Task: estimate the r2SCAN on r2SCAN+rVV10 geometries result for a free-standing (100) film of 6 cation layers cut from antipolar orthorhombic (Pbca) ZrO2 (indexed on a 10.1 × 5.3 × 5.1 Å cell, at -3% biaxial strain, bare) (remark: not checked against measurements; it may have no barrier to the lower form; only metastable).
Answer: surface formation energy (mean of both faces, relative to the equally strained crystal) 1.9 J/m², energy relative to the unstrained bulk monoclinic (P21/c) phase 621.2 meV per cation and abs. face-to-face vacuum-level offset 0.03 eV